Computed values

* NpTe (Fm-3m): PBEsol volume 28.4 Å³/atom
* MnS2 (R-3m, rhombohedral), 2D slab, 2 layers thick: HSE06 largest spin moment on one atom 3.340 μB
* yuanjiangite (AuSn), chromium substituting for gold, 1/16 substitution: PBEsol substitution energy 1.29 eV
* MgHf3N4 (Pm-3m), neutral N vacancy (next to 6 Hf), 32-atom cell, from the pure elements: SCAN (remark: doubtful: it includes the strain energy of another functional's geometry) formation energy 4.12 eV
* VMoMn4 (F-43m, cubic), neutral vacancy on the vanadium sublattice, 24-atom supercell: r²SCAN density of states within about 0.4 eV of the Fermi level 1.272 states/eV per atom
* hexagonal InGaO3 (P63/mmc, hexagonal), yttrium substituting for indium, 1/6 substitution: r²SCAN substitution energy -4.81 eV
* AgBSe2, Ge substituting for B in a sheet, 1 in 8: LDA (remark: doubtful: it includes the strain energy of another functional's geometry) substitution energy 0.61 eV
* Hf2N (Pnnm, orthorhombic): LDA+SOC density of states within about 0.2 eV of the Fermi level 0.460 states/eV per atom
* Ti2CuH2 (I4/mmm), (100) surface, 9.3 Å film: PBEsol work function 3.95 eV
* Ti3Au4Al (I4/mmm, tetragonal), (100)-oriented surface, d_slab = 4.4 Å: HSE06 density of states within about 0.2 eV of the Fermi level 0.388 states/eV per atom, spin polarisation near the Fermi level -43.20 %, largest spin moment on one atom 1.329 μB
* Sc8Bi3SbS4 (Fmm2, orthorhombic): PET-OMAD-S (machine-learned potential) bulk modulus 73 GPa
* MgLaPd2Zn (I-4m2, tetragonal), neutral magnesium antisite on the zinc site, supercell size: 25 atoms, reference: pure elements: r²SCAN formation energy 0.09 eV
* Ru2IrSi3 (P4/mmm, tetragonal), (101)-oriented surface, d_slab = 5.6 Å: r²SCAN work function 4.45 eV
* TeSeO4 (Pmc21, orthorhombic): HSE06+D3 median energy of the optical transitions 8.490 eV
* MgZr4Rh5 (P4/mmm): PBEsol lowest optical phonon at the zone centre (negative if imaginary) 47.23 cm⁻¹
* ZrSnS3Se (Pmn21, orthorhombic): PET-OMat-S+D3(BJ) (machine-learned potential) (remark: without LO-TO splitting) highest zone-center phonon frequency 332 cm-1